Calculations on Pd substituting for Al (Pd_Al) in alpha2-Ti3Al (1 out of 6) with r²SCAN+rVV10 yield a substitution energy of 0.7 eV. With LDA, we obtain for Sc5SbSe5 (space group C2/m) a near-Fermi-level density of states (DOS, window half-width ≈ 0.4 eV) of 0.398 states/eV per atom.